crystal, space group, system, method, remark, result
Ruddlesden–Popper Sr3Ru2O7, Ccce, -, r²SCAN, -, formation energy -2.2 eV/atom
TlBa2(OH)7, C2/c, -, HSE06, -, electronic permittivity 2.90; refractive index 1.70; birefringence 0.032; reflectance below the gap 0.068; electronic polarisability 18.8 Å³ per formula unit
MoRu3, Pmm2, -, r²SCAN, -, mean phonon frequency (Mo) 180 cm-1; mean phonon frequency (Ru) 180 cm-1
InF2, C2/c, holes, r2SCAN with spin–orbit coupling, -, highest power factor over relaxation time (300 K) 8.4 ×10¹⁰ W/(m K² s); highest power factor over relaxation time (600 K) 17 ×10¹⁰ W/(m K² s); highest power factor over relaxation time (900 K) 25 ×10¹⁰ W/(m K² s)
TlTbTe2, R-3m, holes, HSE06, -, Seebeck coefficient at 300 K (doping 1e+18 per cm³) 288 μV/K; Seebeck coefficient at 300 K (doping 1e+19 per cm³) 117 μV/K; Seebeck coefficient at 300 K (doping 1e+20 per cm³) 33 μV/K
BaZnCl4, Pnna, -, r2SCAN+rVV10, -, vibrational free energy (50 K) 26 meV/atom; vibrational free energy (100 K) 20 meV/atom; vibrational free energy (200 K) -5 meV/atom; vibrational free energy (298 K) -41 meV/atom; vibrational free energy (600 K) -193 meV/atom; vibrational free energy (1000 K) -456 meV/atom
NaBeAs, P63/mmc, -, r2SCAN with spin–orbit coupling, -, "undoped conductivity over relaxation time (a, 900 K) 0.0012 ×10¹⁸ per Ω m s; undoped conductivity over relaxation time (c, 900 K) 0.00044 ×10¹⁸ per Ω m s"
Co5GaS8, F-43m, -, r²SCAN, has imaginary modes, most imaginary phonon frequency -35 cm-1